Within SCAN, a CdHgS2(11-20) slab (space group R3m, #160) (8.3 Å thick) (remark: doubtful: it includes the strain energy of another functional's geometry) is found to have a surface energy of 0.33 J/m2.
Within r2SCAN meta-GGA, a Ti2Ta2NbRu5(110) slab (space group P4/mmm, #123) (8.6 Å thick) is found to have a surface energy of 2.55 J/m2.
Within HSE06 hybrid DFT, an Au3Cu2In(010) slab (space group Cmmm, #65) (19.4 Å thick) (remark: doubtful: it includes the strain energy of another functional's geometry) is found to have a surface energy of 0.78 J/m2.
Within SevenNet-0 (machine-learned potential), a Pt2Ni3Al5(110) slab (space group P4/mmm, #123) (6.3 Å thick) is found to have a surface energy of 1.15 J/m2.
Within r2SCAN meta-GGA, the (110) surface of Hf3MoRu2 (space group P4/mmm) (11.4 Å film) is found to have a surface energy of 2.52 J/m2.
Within r2SCAN+SOC, a HfVGe(100) slab (space group P4/nmm, #129) (7.3 Å thick) (remark: doubtful: it includes the strain energy of another functional's geometry) is found to have a surface energy of 2.58 J/m2.
Within MACE-MPA-0 (machine-learned potential), a CaRuNiSi2(100) slab (space group I-4m2, #119) (4.0 Å thick) is found to have a surface energy of 1.47 J/m2.
a Li2ZnSi(0001) slab (space group P6_3/mmc, #194) (8.1 Å thick) was studied in r2SCAN+D3(BJ) (remark: doubtful: it includes the strain energy of another functional's geometry), where its surface energy equals 0.61 J/m2.
Within MACE-MPA-0 (machine-learned potential), a CoZnSn(100) slab (space group Ama2, #40) (10.3 Å thick) is found to have a surface energy of 1.00 J/m2.
an YHfN2(11-20) slab (space group R-3m, #166) (9.8 Å thick) was studied in SevenNet-0 (machine-learned potential), where its surface energy equals 1.79 J/m2.
Within r2SCAN meta-GGA, the (11-20) surface of Ba2Pt6AlP (space group R-3m) (6.5 Å film) is found to have a surface energy of 1.08 J/m2.
a KYO2(11-20) slab (space group P6_3/mmc, #194) (3.4 Å thick) was studied in GGA-PBEsol, where its surface energy equals 0.89 J/m2.
Within GGA-PBEsol, a Ba2Ag2CoO2Se2(100) slab (space group I4/mmm, #139) (6.0 Å thick) is found to have a surface energy of 0.83 J/m2.
Within r2SCAN meta-GGA, a TiMo4(0001) slab (space group R-3m, #166) (9.1 Å thick) is found to have a surface energy of 2.92 J/m2.
a Co3AgCu3(11-20) slab (space group R3m, #160) (3.8 Å thick) was studied in r2SCAN meta-GGA, where its surface energy equals 1.80 J/m2.
a NiBi4(100) slab (space group P4/nbm, #125) (6.5 Å thick) was studied in HSE06 hybrid DFT (remark: doubtful: it includes the strain energy of another functional's geometry), where its surface energy equals 0.33 J/m2.
a L12 Pd3Ag(111) slab (9.0 Å thick) was studied in GGA-PBEsol, where its surface energy equals 1.50 J/m2.
Within vdW-DF-C09, a La3Ag2Al4(110) slab (space group C2/m, #12) (8.5 Å thick) (remark: doubtful: it includes the strain energy of another functional's geometry) is found to have a surface energy of 1.29 J/m2.
a MgTiIrGa(110) slab (space group F-43m, #216) (15.3 Å thick) was studied in r2SCAN meta-GGA, where its surface energy equals 1.77 J/m2.
Within GGA-PBEsol, a MgZn2O3(11-20) slab (space group P-3m1, #164) (9.0 Å thick) is found to have a surface energy of 1.79 J/m2.
Within r2SCAN meta-GGA, the (010) surface of Ca3YZr2N6 (space group C2/m) (15.1 Å film) is found to have a surface energy of 2.03 J/m2.
Within GGA-PBEsol, a RhPd5(100) slab (space group Cmmm, #65) (7.7 Å thick) is found to have a surface energy of 2.03 J/m2.
a BaSrCrO4(100) slab (space group P2_1/m, #11) (11.1 Å thick) was studied in HSE06 hybrid DFT, where its surface energy equals 0.63 J/m2.
Within vdW-DF2, a monoclinic V6C5(110) slab (space group C2/m, #12) (4.2 Å thick) (remark: doubtful: it includes the strain energy of another functional's geometry) is found to have a surface energy of 2.50 J/m2.